Calculated properties

| Formula | Space group | Functional | Energy of the lowest plasmon for the best-conducting or the mean polarisation [eV] |
|---|---|---|---|
| rhombohedral Al4MgPt2 | No. 166 | r2SCAN, for the best-conducting or the mean polarisation | 2.03 |